{"compound": "La2GdO3 (10-10) surface", "space_group": "No. 164", "system": "thickness t = 6.1 Å", "method": "r²SCAN", "surface energy [J/m²]": 1.14}
{"compound": "MoBaF6 (11-20) surface", "space_group": "No. 166", "system": "thickness t = 11.2 Å", "method": "r²SCAN", "surface energy [J/m²]": 0.10}
{"compound": "Sr2ScO3F", "space_group": "P4/nmm", "system": "(100) surface, 8.0 Å film", "method": "r2SCAN+D3(BJ)-ATM", "remark": "doubtful: it includes the strain energy of another functional's geometry", "surface energy [J/m²]": 0.97}
{"compound": "TiWMoAl", "space_group": "F-43m", "system": "(110) surface, 8.8 Å film", "method": "EAM (force field)", "surface energy [J/m²]": 1.61}